Calculations on gold-site silver (AgAu) in orthorhombic Ti2CoAuGe2 (space group Pmn21, No. 31) (1 of 4 replaced) with PBEsol yield a theoretical gap between the highest occupied and lowest unoccupied levels of 0.000 eV.
With BLYP, we obtain for a (001) slab of alpha-WSi2 (15.6 Å thick layer) a work function φ of 4.1 eV. As measured, WSi2 (I4/mmm) has a work function of 4.7 eV (300 K).
Calculations on YInSc2Al2N6 (space group C2) with HSEsol (remark: doubtful: it includes the strain energy of another functional's geometry) yield an E_mix (ref. YScAlN3 and InScAlN3, both Imm2) of -11.40 meV per atom.
With PBEsol, we obtain for nickel-site iron (FeNi) (site 1 of 2) in rhombohedral Ni2HfTiO6 (space group R3, No. 146) (1 of 8 replaced) (remark: doubtful) an energy of substitution of 0.0 eV.
Calculations on a (110) film of FePt (about 8 Å thick, with nickel in place of the outermost iron) with PBEsol yield a work function φ of 5.2 eV.
Calculations on a (110) slab of cubic TaNbTc2 (space group Fm-3m, No. 225) (6.8 Å thick layer) with SevenNet-0 (machine-learned potential) yield a surface energy per unit area of 2.3 J/m2.
With PBE, we obtain for a (110) slab of Heusler ScCu2In (4.5 Å thick layer) a theoretical bandgap energy of 0.0 eV.
Calculations on Sb substituting for Te (site 1 of 4) in SnGe4SeTe4 (space group Cm) (1 in 12) with LDA (remark: doubtful: it includes the strain energy of another functional's geometry) yield an energy of substitution of 0.6 eV.